First-principles data

Mg5Au2 in Ibam by r2SCAN → rigidity modulus 24.1 GPa, Young's modulus of elasticity 64.5 GPa, Poisson's ratio 0.34, ρ_calc 6.29 g/cm3, bulk modulus 65.6 GPa, universal elastic anisotropy index 1.1
Bi1 La2 S1 in R-3m, rhombohedral by r2SCAN+rVV10 → reflectance at 450 nm 34 %, reflectance at 550 nm 35 %, reflectance at 633 nm 27 %, reflectance at 650 nm 27 %
Fr4 O4 Rh1 in C2/m, monoclinic by r2SCAN+rVV10 → convex hull distance ΔE_hull 0.0 meV per atom, ρ_calc 7.70 g/cm3, formation energy with SOC -1.272 eV/atom
ordered Sr0.75Ca0.25SnO3 in Pm, monoclinic by r2SCAN shifted to the HSE06 gap → direct-transition absorption onset at α = 1 × 10⁴ cm⁻¹ 4.12 eV, calculated blueshift of the absorption onset from the bandgap 0.44 eV, direct-transition absorption onset at α = 10 × 10⁴ cm⁻¹ 4.56 eV, linear absorption coefficient (direct transitions, 589 nm) 0.00 per μm, ideal solar cell efficiency for a 0.5 μm thick absorber with direct absorption only 0.0 %
Ba1 Cu1 Ho1 Te3 in Cmcm, orthorhombic by r2SCAN+rVV10 shifted to the HSE06 gap (remark: 4f levels left out) → calculated blueshift of the absorption onset from the bandgap 0.77 eV, direct-transition absorption onset at α = 10 × 10⁴ cm⁻¹ 2.95 eV, linear absorption coefficient (direct transitions, 589 nm) 2.6 per μm, ideal solar cell efficiency for a 0.5 μm thick absorber with direct absorption only 15.6 %
NpSbTe in P4/nmm by r2SCAN+rVV10 → bare plasma frequency ωpl 1.88 eV, rms electron group velocity at EF 4.60 ×10⁵ m/s, product of resistivity and mean free path 77.4 ×10⁻¹⁶ Ω m², minimum plasma energy ħω_p 0.81 eV, maximum plasma energy ħω_p 2.23 eV, resistivity × MFP along the best axis 59.6 ×10⁻¹⁶ Ω m²
Ba1 Ga1 O5 W1 in C2/c, monoclinic by r2SCAN+U → Ba-site Vzz 17.8 ×10²¹ V/m², electric field gradient asymmetry η at the barium nucleus 0.16, unsigned quadrupole coupling constant (QCC) of Ba 102 MHz, position of the highest-frequency peak in the barium NQR spectrum 51.1 MHz, Ga-site Vzz 2.92 ×10²¹ V/m², electric field gradient asymmetry η at the gallium nucleus 0.26
Ir2 Mg2 Rh1 Sn1 Y3 in Amm2, orthorhombic by r2SCAN → ρ × λ (worst axis) 36.7 ×10⁻¹⁶ Ω m²